Calculated properties

When a (0001)-oriented V2ReC surface (P63/mmc) is calculated with r2SCAN, the surface energy is 2.95 J/m2. When Lu3AlO6 (Cmc21) is calculated with r2SCAN+rVV10, the formation energy is -3.77 eV/atom. When La2ReO5 (I4/m) (temperature: 300) is calculated with Boltzmann equation in the hybrid HSE06, the mean lattice thermal conductivity at 300 K by the Boltzmann equation in HSE06 is 5.35 W/(m K), the lattice thermal conductivity in its worst direction at 300 K by the Boltzmann equation in HSE06 is 5.29 W/(m K), the ratio of the best direction's lattice thermal conductivity to the worst's at 300 K by the Boltzmann equation in HSE06 is 1.04, the mean width of the phonons, as a share of their frequency, at 300 K by the Boltzmann equation in HSE06 is 2.96 % and the share of the lattice thermal conductivity that is tunnelling between modes at 300 K by the Boltzmann equation in HSE06 is 8.00 %. We ran r2SCAN on alpha-quartz SiO2 (P3221) and found that its reflectance at 58.4 nm by TDDFT is 10.7 %, its reflectance at 30.4 nm by TDDFT is 0.62 %, its depth of absorption at 58.4 nm by TDDFT is 7.7 nm and its depth of absorption at 30.4 nm by TDDFT is 23.9 nm. When Ca3SnSe4 (R-3m) (temperature: 300) is calculated with r2SCAN, the lattice thermal conductivity along c at 300 K by the Boltzmann equation in r2SCAN is 1.35 W/(m K). We ran r2SCAN on Ti2AlC MAX phase and found that its density is 4.04 g/cm³, its energy above competing phases is -13 meV/atom, its cohesive energy is 5.94 eV/atom and its states at Fermi level is 0.31 per eV per atom. In the lab, it shows a density of 4.1 g/cm³ (211 MAX phase). We ran HSE06 on Ge3TeSe2 (P3m1) and found that its computed band gap is 0.69 eV. We ran r2SCAN on the (310) surface of A15 Mo3Si (Pm-3n) and found that its surface energy is 2.92 J/m2. When NbIrGe (Pnma) is calculated with PBEsol, the formation energy is -0.57 eV/atom. We ran r2SCAN on the (20-1) surface of Ca3NiGe3 (C2/m) (no spin) and found that its work function is 2.40 eV. When UTi3Tc4 (Pmmm) is calculated with r2SCAN, the formation energy is -0.47 eV/atom. We ran r2SCAN, with independent particles on SrNi2Ge2 (I4/mmm) and found that its film's extinction coefficient k at 193 nm is 1.54 and its film's refractive index n at 193 nm is 1.57.